Calculated properties

The reaction O-AlMe2* + tBuOH → O-AlMe(OtBu)* + CH4 (co-reactant's ligand exchange; following O-H* + AlMe3 → O-AlMe2* + CH4; the grafted Al is bonded to one O and one OH of the surface) on α-cristobalite SiO2(101) slab with 4.9 single Si–OH groups per square nanometer of surface (cell area 1.63 nm²) was studied in RPBE//r²SCAN+rVV10 (remark: not checked against measurements), where its reactant adsorption energy (negative if bound) equals -0.29 eV, its E(separated products) − E(separated reactants) equals -1.00 eV, its ΔE from infinitely separated reactants to infinitely separated products for the best of the sites tested equals -1.47 eV, its net energy change for adsorption plus surface reaction, starting from separated reactants and excluding product desorption equals -0.84 eV and its ΔE for desorption of the volatile product equals -0.16 eV.
Within HSE06-D3(BJ)//r²SCAN+rVV10 with a CCSD(T) cluster correction, the etch step (*N)2(*NH)SiF + HF(g) → (*N)2SiF2···*NH2 (HF adding across the Si-N back bond (to *NH)) on (0001)-oriented β-Si3N4 covered by OH and NH species at respective areal densities of 6.0 and 6.0 per nm² (cell area 1.50 nm²) (remark: not checked against measurements; the surface is metastable, as it has a lower form) is found to have a reactant adsorption energy (negative if bound) of -0.55 eV.